r2SCAN meta-GGA gives an O atom (bonded to 1 In and 2 Ga; 2.15 Å from the defect) at an O vacancy (charge 0; the missing O was bonded to 1 In and 2 Ga; nearest metals Ga at 1.3 Å, Ga at 1.4 Å, In at 2.6 Å, Ga at 3.3 Å and In at 3.7 Å) in amorphous oxide of In and Ga in the atomic ratio 1:5 (remark: not checked against measurements; a learned potential made the glass; with the core hole its sign may differ) an O 1s XPS binding energy shift (initial-state approximation) referenced to the mean of all O sites in the defect-free film of 0.03 eV and an O 1s binding energy shift in the initial-state approximation, relative to the same atom without the defect of 0.25 eV.